Calculated properties

According to PBEsol, ordered Al0.25In0.75N (space group P-43m, #215) has a lattice constant a of 4.828 Å, a density of 6.306 g/cm³, a mean distance to the nearest neighbour of 2.007 Å and a mean distance from In to its 4 nearest neighbours of 2.154 Å. According to PBE, the (10-10) surface of wurtzite AlN (space group P63mc) (16.2 Å film) (remark: doubtful: it includes the strain energy of another functional's geometry) has a surface energy of 2.21 J/m2.